formula & system & method & remark & result \\
\hline
Co(tmeda) adsorbed on Al/Co-terminated CoAl(110) & tmeda: tetramethylethylenediamine & rev-vdW-DF2 & this method missed its lab check & formation energy (against Co(s), CH4(g), NH3(g) and H2(g)) 4.49 eV \\
one bromine atom incorporated on the molybdenum sublattice of tetragonal MoSi2 at 3.1 Å below the silicon-terminated (112) face & structural relaxation displaces bromine from the site & BEEF-vdW on rescaled rev-vdW-DF2 geometries & the same calculation in rev-vdW-DF2 missed its lab check on pure metals; metastable, as a structure with a displaced host atom lies over 1 eV lower & substitution energy (Br taken from gaseous HBr minus ½ H2, Mo returned to solid Mo) 6.48 eV \\
gaseous Ta(NMe2)4 & name: tetrakis(dimethylamido)tantalum & ωB97X-D3(BJ) & - & zero-point energy 8.920 eV \\
gas-phase reaction of Rh(CH2CHCH2)(CO)2 with HCl giving the oxidative-addition product RhH(CH2CHCH2)Cl(CO)2 & - & ωB97X-D3(BJ) & the path may end in a higher isomer of the product & reaction entropy at 298 K and 1 bar -153.2 J/(mol K); zero-point contribution to the reaction enthalpy 12.2 kJ/mol \\
gas-phase reaction GeF4(NHMe2) → GeF4 + HNMe2 & - & a collision-limit estimate on ωB97M(2)//PBE0-D3(BJ) & not checked against measurements & log10 of an upper bound on the high-pressure rate constant in s⁻¹ (200 °C) 8.0; log10 of an upper bound on the high-pressure rate constant in s⁻¹ (300 °C) 9.8; log10 of an upper bound on the high-pressure rate constant in s⁻¹ (400 °C) 11.0 \\
single W atom on freestanding 1T-SnS2 monolayer with two S vacancies at nearest sites on opposite faces & at the saddle point for penetration through the sheet & r2SCAN+rVV10 & - & deformation energy of the sheet 5.90 eV \\
O⁻ formation from gaseous RuO2(OH)2 by electron-induced ion-pair dissociation, leaving RuO(OH)2⁺ & - & CCSD(T)//ωB97X-D3(BJ) & not checked against measurements; some of this molecule's thresholds have a large triples correction & thermochemical threshold energy at 0 K 12.11 eV \\
amorphous HfO2 with 6.7 F per nm² & reaction Hf(C2H5)4* → Hf vacancy + Hf(C2H5)4(g) at a top Hf atom (originally bonded to 5 F and 1 O), 1.19 nm² cell & r2SCAN+rVV10 & not checked against measurements; a state may be metastable; one patch of a glass that a learned potential made; the surface is metastable, as it has a lower form & desorption energy of the etch product 3.08 eV \\
Hf in place of one Al atom 4.0 Å below the Al-terminated Al3Ti(110) surface & - & BEEF-vdW on rescaled rev-vdW-DF2 geometries & the same calculation in rev-vdW-DF2 missed its lab check on pure metals & substitution energy (Hf taken from solid Hf, Al returned to solid Al) 0.53 eV \\
W(NtBu)2(NMe2)2 adsorbed on α-cristobalite SiO2(101) with 4.9 Si-CH3 per nm² & molecular adsorption, coverage 0.61 nm⁻² & HSE06-D3//r2SCAN+rVV10 & not checked against measurements & adsorption energy (negative if bound) -0.72 eV \\
hydroxylated monoclinic ZrO2 (-111) surface with a bridging OH density of 4.5 nm⁻² & reaction [C5H7O2]* + MoO2Cl2 → Cl* + [C5H7O2]MoO2Cl* at a full inhibitor layer of acetylacetone (enol) (bound by Hacac + OH* → C5H7O2* + H2O; 3.0 per nm²), less one molecule per cell,, A = 1.33 nm² per cell & r2SCAN+rVV10 & not checked against measurements; the reference layer relaxed to a lower form & transition-state energy (relative to the separated reactants) -0.26 eV; activation barrier (from the adsorbed state) 1.13 eV; reaction energy (from the separated reactants to the adsorbed products) -0.69 eV \\
non-crystalline In-Zn oxide of metal composition In:Zn = 1:2 & In atom (bonded to 5 O; 3.99 Å from the defect) at an O vacancy holding two H (charge 0; as two H on metals; the missing O was bonded to 4 In; nearest metals In at 2.3 Å, In at 2.6 Å, In at 2.6 Å, In at 2.8 Å and Zn at 3.0 Å) & r2SCAN & not checked against measurements; a learned potential made the glass; with the core hole its sign may differ & initial-state In 1s binding-energy shift (relative to its element's mean in the defect-free film) -0.04 eV; initial-state In 1s binding-energy shift (relative to the same atom without the defect) -0.17 eV \\
interstitial O2 in a-InGaZnO4 (cooling rate 270 K/ps) & defect charge state 0, spin-1 O2 molecule, neither O metal-bound & r2SCAN & a learned potential made the glass & O-O bond length 1.219 Å; highest harmonic wavenumber of the defect's atoms, with the host held 1476 cm-1; mean Bader charge of that O -0.07 e \\
non-crystalline Ga-Zn oxide of metal composition Ga:Zn = 1:2 & O atom (bonded to 2 Ga and 2 Zn; 3.88 Å from the defect) at an O vacancy (charge +2; the missing O was bonded to 1 Ga and 3 Zn; nearest metals Ga at 2.1 Å, Zn at 2.2 Å, Zn at 2.4 Å, Zn at 3.1 Å and Zn at 3.1 Å) & HSE06 on r2SCAN geometries & such values missed their lab check; a learned potential made the glass & quadrupole coupling C_Q of ¹⁷O 4.33 MHz \\
non-crystalline Si3N4 with areal densities of 4.3 F and 4.3 NH per square nanometre & reaction F* + aniline → NHPh* + HF, at a gas pressure of 10 Pa, in a 1.16 nm² simulation cell & transition-state theory on optB88-vdW//r2SCAN+rVV10 & r2SCAN+rVV10 missed its lab check on sticking probabilities; its edge-sharing tetrahedra may be unusually reactive; one patch of a glass that a learned potential made; the slab has a lower form; with estimated vibrations & log10 of the net rate per site in s⁻¹, ignoring competing reactions (150 °C) -8.4; log10 of the net rate per site in s⁻¹, ignoring competing reactions (250 °C) -7.0; log10 of the net rate per site in s⁻¹, ignoring competing reactions (350 °C) -6.1; log10 of the net rate per site in s⁻¹, ignoring competing reactions (450 °C) -5.4 \\
otherwise H-passivated Si(001)-2×1 surface with rebonded SB steps & reaction SnH4(g) → SnH3* + H* (dissociative adsorption) at two neighbouring rebonded atoms at a step's foot (bare Si and bare Si), A = 4.73 nm² per surface cell & ωB97M-V//r2SCAN+rVV10 & not checked against measurements & reaction energy (from the separated reactants to the product) -3.14 eV \\
clean TiN(100) & reaction EtSH → SEt* + H* (by S-H scission, on the surface's metal atoms; EtSH = ethanethiol), A = 1.16 nm² per cell & rev-vdW-DF2//r2SCAN+rVV10 & r2SCAN+rVV10 missed its lab check on barriers; a structure isn't fully relaxed & activation barrier (from the adsorbed state) 0.65 eV; transition-state energy (relative to the separated reactants) -0.11 eV \\
isolated neutral Cs–Re atom pair & lowest-energy state found, with respect to the isolated atoms & scalar-relativistic Hartree-Fock & not checked against measurements; lacks spin-orbit coupling, which matters here & interaction energy (1.2 Å apart) 148.0 eV; interaction energy (1.3 Å apart) 99.87 eV; interaction energy (1.4 Å apart) 67.91 eV; interaction energy (1.5 Å apart) 46.69 eV; interaction energy (1.6 Å apart) 32.45 eV; interaction energy (1.8 Å apart) 16.26 eV \\
gas-phase reaction of Mo(CO)5 with SiH2Cl2 giving the oxidative-addition product Mo(SiH2Cl)Cl(CO)5 & - & ωB97M-V//ωB97X-D3(BJ) & this method missed its lab check on transition metals' reaction enthalpies & reaction enthalpy at 298 K -17.4 kJ/mol; Gibbs energy of reaction at 100 °C and 1 bar 44.0 kJ/mol; Gibbs energy of reaction at 200 °C and 1 bar 61.0 kJ/mol; Gibbs energy of reaction at 300 °C and 1 bar 77.7 kJ/mol; Gibbs energy of reaction at 400 °C and 1 bar 94.4 kJ/mol \\
Pca2_1 HfO2:(La,Al) with 6.25% La and 6.25% Al on the cation sublattice and 3.12% charge-compensating V_O on the O sublattice & mechanically free, single Hf28La2Al2O62 SQS, monodomain, long axis as 1, polarization as 3, sign of P taken from the fluorite reference & r2SCAN & not checked against measurements; the polar phase is strongly distorted & elastic constant C11 274 GPa; elastic constant C22 356 GPa; elastic constant C33 363 GPa; elastic constant C23 121 GPa; elastic constant C13 83 GPa; elastic constant C12 104 GPa \\
gas-phase reaction Be(NEtMe)2 → BeH(NEtMe) + MeN=CHMe & - & transition-state theory on ωB97M(2)//PBE0-D3(BJ) & not checked against measurements; the saddle lies below the separated products & log10 of the high-pressure rate constant in s⁻¹ (200 °C) -4.8; log10 of the high-pressure rate constant in s⁻¹ (300 °C) -1.6; log10 of the high-pressure rate constant in s⁻¹ (400 °C) 0.6 \\
Ge (Fd-3m) with As on 0.781% of the Ge sites (3.4×10²⁰ cm⁻³) & periodic array of neutral dopants, at the undoped r2SCAN lattice, no spin-orbit coupling, conduction band edge taken at L & HSE06 on r2SCAN geometries & this method missed its lab check; the sampled k-points may miss some valleys & rise of the absorption edge (undoped host with as many electrons in jellium) 0.345 eV; optical effective mass (undoped host with as many electrons in jellium) 0.145 m_e; unscreened plasma energy (undoped host with as many electrons in jellium) 1.80 eV \\
OH/Mo(321) & in-plane cell area 1.11 nm² & RPBE//rev-vdW-DF2 & - & mean formation energy per adsorbate (0.9 per nm², against H2O(g) and H2(g)) -1.45 eV; mean formation energy per adsorbate (3.6 per nm², against H2O(g) and H2(g)) -1.43 eV; mean formation energy per adsorbate (5.4 per nm², against H2O(g) and H2(g)) -1.35 eV; mean formation energy per adsorbate (7.2 per nm², against H2O(g) and H2(g)) -1.17 eV; mean formation energy per adsorbate (9.0 per nm², against H2O(g) and H2(g)) -1.06 eV; mean formation energy per adsorbate (10.8 per nm², against H2O(g) and H2(g)) -0.94 eV \\
oxygen vacancy in amorphous mixed In–Ga oxide, metal ratio In:Ga = 2:1 & simulation cell of 180 atoms, sample ID 7, Fermi level at the conduction band bottom, energies vs. ½O2 & HSE06 (relaxed in HSE06) & a learned potential made the glass; not checked against measurements & formation energy at the most stable site (charge +2) 1.45 eV; formation energy at the most stable site (charge 0) 2.42 eV \\
the gas-phase ion-pair formation e⁻ + SnMeF3 → SnMeF2⁺ + F⁻ + e⁻ & - & r2SCAN-D4//ωB97X-D3(BJ) & not checked against measurements & thermochemical threshold energy at 0 K 9.93 eV \\
gas-phase dissociation Se(iPr)2⁻ (in loosely held pieces) → Se(iPr)⁻ + iPr & - & ωB97M-V//ωB97X-D3(BJ) & not checked against measurements; the ion is at best metastable & dissociation energy at 0 K 0.24 eV \\
one Pt atom on free-standing monolayer 1T-ZrS2 with one S vacancy in the upper face & where it lands from above & r2SCAN+rVV10 & this method missed its lab check & height above the sheet's mid-plane 1.54 Å \\
amorphous phase of In-Ga-Zn-O with 1:4:1 cation stoichiometry & O atom (of a hydroxyl; neighbours Ga at 1.92 Å (which has 5 O), Ga at 2.02 Å (4 O); H at 0.969 Å; 0.97 Å from the defect) at interstitial H (charge -1; as a hydroxyl; nearest metals Ga at 2.4 Å, Ga at 2.5 Å, Ga at 2.9 Å, In at 3.1 Å and Ga at 3.3 Å) & HSE06 on r2SCAN geometries & such values missed their lab check; a learned potential made the glass; metals trap two of the electrons, and in HSE06 such forms are almost never as stable as charge +1 & quadrupole coupling C_Q of ¹⁷O -6.85 MHz; field-gradient asymmetry η 0.84 \\
hexagonal lanthanum oxide & pair made of an Al atom occupying a La lattice site and an O self-interstitial (Al_La–O_i), lowest formation energy configuration for each q & DD-r2SCAN & not checked against measurements & relaxation volume (charge +1, Fermi level at the valence band top) 1.9 Å³; relaxation volume (charge +1, Fermi level at the conduction band bottom) 2.3 Å³ \\
[TiOCl3(H2O)2]⁻(aq) & distorted coordination octahedron, total spin 0 & B3LYP-D4/C-PCM with no outer waters & - & highest harmonic wavenumber 3840 cm-1 \\
aqueous Si-Si bond oxidation by H2O2 with added HCl in the Si(SiH3)2(OH)-SiH3 cluster used to model silicon & 3 extra explicit H2O, preassociated etchant at 1 mol/L, multistep oxidation & r2SCAN-D4/SMD//B3LYP-D4 & this method missed its lab check & Gibbs energy barrier at 25 °C (largest rise from the reactants or any minimum reached first) 89.2 kJ/mol; log10 of the Eyring rate per bond in s⁻¹ (25 °C, 1 mol/L of preassociated etchant) -2.8 \\
Cu2O(100) with 5.6 bridging OH per nm² (a model of copper's native oxide) & reaction O-H* + Ru(tmm)(CO)3 → O-Ru(CO)3(tmm·H)* (Ru(tmm)(CO)3 = tricarbonyl(trimethylenemethane)ruthenium) at a full inhibitor layer of aniline (bound by aniline + OH* → C6H6N* + H2O; 4.2 per nm²), 1.43 nm² cell, gas at 10 Pa & transition-state theory on rev-vdW-DF2//r2SCAN+rVV10 & not checked against measurements; from a constrained structure, not a true saddle; with estimated vibrations & Arrhenius activation energy of the reaction from the adsorbed state (250 °C) 4.25 eV; log10 of the rate constant of the reaction from the adsorbed state in s⁻¹ (250 °C) -28.0; log10 of the reaction probability per collision (250 °C) -42.5 \\